First-principles data

When EuFKO4S in P-1, no. 2 is calculated with DFT (r2SCAN), the n(K 3p) per atom summed over filled states is 6.0, the occupied K 3p band center relative to the valence band maximum is -15.69 eV, the n(Eu 5d) per atom summed over filled states is 0.7, the occupied Eu 5d band center relative to the valence band maximum is -7.62 eV, the n(Eu 4f) per atom summed over filled states is 7.0 and the occupied Eu 4f band center relative to the valence band maximum is -0.11 eV. We ran DFT (r2SCAN) on Ca3Ge2In3Zn in P-62m, no. 189 and found that its n(Ge 4s) per atom summed over filled states is 1.5, its E_F-referenced center of mass of the occupied Ge 4s partial DOS is -8.49 eV, its n(Ge 4p) per atom summed over filled states is 3.5 and its E_F-referenced center of mass of the occupied Ge 4p partial DOS is -2.42 eV. When GaMnRhTa in F-43m, no. 216 is calculated with DFT (r2SCAN), the n(Ta 5d) per atom summed over filled states is 3.8, the occupied Ta 5d band center relative to the valence band maximum is -3.47 eV, the n(Mn 3d) per atom summed over filled states is 6.1, the occupied Mn 3d band center relative to the valence band maximum is -1.55 eV, the n(Rh 4d) per atom summed over filled states is 8.2 and the occupied Rh 4d band center relative to the valence band maximum is -4.05 eV. We ran DFT (r2SCAN) on AuBi5Na2O11 in P4/mbm, no. 127 and found that its n(O 2p) per atom summed over filled states is 5.0 and its occupied O 2p band center relative to the valence band maximum is -2.79 eV.